DFT results

Si₄O₅N₂/Si(001), Si dangling bond (backed by three Si, a model of the Pb1 centre) near the interface, 1.0 Å into the Si from interface 2, total charge 0, reaction: among the atoms of Si-F + H2O, a step that breaks Si-F and Si-O and forms Si-O and Si-F by r2SCAN+rVV10 + transition-state theory with a kT/h prefactor (remark: one path at one site in one model; a more direct path may be much lower; not checked against measurements) => log10 of the forward rate per second (at 125 °C) -18.2, log10 of the forward rate per second (at 400 °C) -5.3, log10 of the reverse rate per second (at 125 °C) -8.1, log10 of the reverse rate per second (at 400 °C) 0.7